According to r2SCAN, a (110)-oriented surface of AlMoNbTi in P4mm (d_slab = 9.2 Å) has a work function of 4.69 eV.